DFT results

Q: What does PBEsol on r²SCAN+rVV10 geometries give for a slab model of the tetragonal Hf0.5Zr0.5O2 (101) surface (P42/nmc, free-standing, 6 cation layers) (Miller indices referred to a 3.6 × 3.6 × 5.2 Å cell, Hf and Zr alternating plane by plane, unpassivated, 1 Mg on Hf sites and 1 O vacancy per 45 Å² surface cell, dopants in the central layers) (remark: not checked against measurements; includes the doped film's leaving its phase)?
A: The Mg solution energy with rocksalt MgO as source and monoclinic HfO2 as sink is 0.194 eV per Mg and the magnitude of the change in the vacuum-level step ΔE_vac due to doping is 0.09 eV.